Calculated properties

tetragonal Y5GeTe4(001) slab in I4/m, #87, 12.0-Å-thick slab / r2SCAN / density of states within about 0.2 eV of the Fermi level: 0.494 states/eV per atom
MoCo3Si5 in P3m1 / MGGAC / density of states within about 0.2 eV of the Fermi level: 0.197 states/eV per atom
monoclinic La3Pd2Sn4 in C2/m, #12 / SOGGA / density of states within about 0.2 eV of the Fermi level: 0.570 states/eV per atom
cubic ordered Si0.5Sn0.5 in I2_13, #199 / HSEsol / density of states within about 0.2 eV of the Fermi level: 0.285 states/eV per atom